Q: What does DFT-r2SCAN give for Fe₇Ge₄ in P6̄m2, No. 187?
A: The mean Bader basin volume (Fe) is 11.4 Å³ and the mean Bader basin volume (Ge) is 16.0 Å³.

Q: What does DFT-r2SCAN give for Pd₂TiSi in Cmcm, No. 63?
A: The formation energy is -0.70 eV/atom.

Task: estimate the DFT-r2SCAN result for LaFeAl₁₁ in C2/m, No. 12.
Answer: electrons per atom (filled shells, Al 3p) 2.1 and band centre from the Fermi level (filled shells, Al 3p) -4.17 eV

Task: estimate the DFT-r2SCAN result for La3Pd12Ga in P4/mmm.
Answer: states at the Fermi level 0.35 per eV per atom

Q: What does DFT-r2SCAN give for Y₃IrO₇ in P2₁/m, No. 11?
A: The distance to the next valence band of its spin is 0.00 eV.

Task: estimate the DFT-r2SCAN result for La₂MgNi₂ in P4/mbm, No. 127.
Answer: field gradient Vzz (La) -2.64 ×10²¹ V/m², field gradient's asymmetry (La) 0.37, quadrupole coupling size (La) 13.1 MHz, highest NQR line (La) 2.77 MHz, field gradient Vzz (Mg) 0.63 ×10²¹ V/m² and field gradient's asymmetry (Mg) 0.00

Task: estimate the r2SCAN+rVV10 result for La₅P₄O in I4, No. 79.
Answer: colour CIELAB (L*) 61, colour CIELAB (a*) 1, colour CIELAB (b*) 2 and colour CIELAB (C*) 2

Q: What does DFT-r2SCAN give for ErScO₂Se in P2₁/m, No. 11?
A: The electrons per atom (filled shells, Er 5d) is 1.4, the band centre from the valence band top (filled shells, Er 5d) is -3.66 eV, the electrons per atom (filled shells, Sc 3d) is 1.3, the band centre from the valence band top (filled shells, Sc 3d) is -3.61 eV, the electrons per atom (filled shells, O 2p) is 4.9 and the band centre from the valence band top (filled shells, O 2p) is -3.70 eV.

Task: estimate the DFT-HSE06 result for Rb4H2S in I41/amd.
Answer: calculated least direct gap 3.98 eV and calculated band gap with spin-orbit coupling 3.98 eV

Task: estimate the DFT-r2SCAN result for Ba₃Au₂Al₇ in R3̄m, No. 166.
Answer: shear modulus 33.6 GPa, Young's modulus 83.8 GPa, Poisson ratio 0.25, density 5.84 g/cm³, hydrostatic bulk modulus 54.9 GPa and universal anisotropy index 0.13

Q: What does DFT-r2SCAN give for LaIrAl in Pnma, No. 62?
A: The quadrupole coupling size (Al) is 8.19 MHz and the highest NQR line (Al) is 2.32 MHz.

Q: What does r2SCAN+rVV10 give for Pb(HF2)F3 in C2/c?
A: The field gradient Vzz (Pb) is -44.1 ×10²¹ V/m², the field gradient's asymmetry (Pb) is 0.64, the field gradient Vzz (H) is 0.87 ×10²¹ V/m², the field gradient's asymmetry (H) is 0.21, the quadrupole coupling size (H) is 0.060 MHz and the highest NQR line (H) is 0.048 MHz.